Q: What does DFT-r2SCAN give for an O vacancy with 2 N in place of 2 O beside it near the interface of amorphous Al2O3 on amorphous In3GaZn2O8 (0.4 Å into the amorphous In3GaZn2O8 from interface 1) (remark: one site in one model; a metastable level in HSE06; the glass itself may hold the carrier; involves a charge at which two N have bonded as N2 or its anion; includes a wider rearrangement of the stack; an unsure charge correction; the same calculation in HSE06 missed its lab check)?
A: The (+5/+4) charge transition level above the VBM of amorphous In3GaZn2O8 is 0.99 eV.

Q: What does DFT-r2SCAN give for N_O near the a-HfO2/a-In3GaZn2O8 interface (within non-crystalline In3GaZn2O8, 2.6 Å from interface no. 1) (remark: one site in one model; a metastable level in HSE06; the glass itself may hold the carrier; includes a wider rearrangement of the stack; its depth differs with its charge; the same calculation in HSE06 missed its lab check)?
A: The (+4/+3) charge transition level above the VBM of amorphous In3GaZn2O8 is 1.12 eV.